{"formula": "clean α-Al2O3(1-102)", "case": "surface O atom (bonded to H and 3 Al; donating an H bond to S; 0.1 Å above the adsorbate-free surface's top heavy atom) beside reacted H2S (split into SH (on Al) and H (on O)), surface concentration Γ = 0.82 nm⁻²", "xc": "HSE06 ΔSCF on r2SCAN+rVV10 geometries", "remark": "its lab check passed, but had no case like this; other products may be lower", "O 1s binding energy (referenced to the vacuum level of the adsorbate-free surface, calibrated to one measured line) [eV]": 537.41, "ΔBE(O 1s) vs. the substrate peak [eV]": 1.50}
{"formula": "a-SiO2 terminated by OSi(CH3)3 (2.1 nm⁻²) and OH (2.1 nm⁻²)", "case": "surface O atom (bonded to H and Si, and to Hf of the adsorbate; donating an H bond to O; 2.7 Å below the adsorbate-free surface's top heavy atom; one of 2 alike) beside intact adsorbed HfI4, surface concentration Γ = 0.69 nm⁻²", "xc": "r2SCAN ΔSCF on r2SCAN+rVV10 geometries", "remark": "its lab check passed, but had no case like this; one small patch, and a learned potential made the glass; the surface is metastable, as it has a lower form", "O 1s binding energy (referenced to the vacuum level of the adsorbate-free surface, calibrated to one measured line) [eV]": 538.05, "ΔBE(O 1s) vs. the substrate peak [eV]": 0.47, "initial-state term of ΔE_B(O 1s) relative to the substrate line [eV]": 0.61, "relaxation contribution to the O 1s chemical shift with respect to the substrate peak [eV]": -0.14}
{"formula": "clean m-HfO2(-111)", "case": "surface O atom (bonded to 3 Hf, and to Ta of the adsorbate; 1.0 Å below the adsorbate-free surface's top heavy atom; one of 2 alike) beside reacted TaF5 (split into F4Ta (on Hf and O) and F (on Hf)), surface concentration Γ = 0.76 nm⁻²", "xc": "r2SCAN ΔSCF on r2SCAN+rVV10 geometries", "remark": "its lab check passed, but had no case like this; other products may be lower", "O 1s binding energy (referenced to the vacuum level of the adsorbate-free surface, calibrated to one measured line) [eV]": 535.54, "ΔBE(O 1s) vs. the substrate peak [eV]": 0.06, "initial-state term of ΔE_B(O 1s) relative to the substrate line [eV]": -0.06, "relaxation contribution to the O 1s chemical shift with respect to the substrate peak [eV]": 0.12}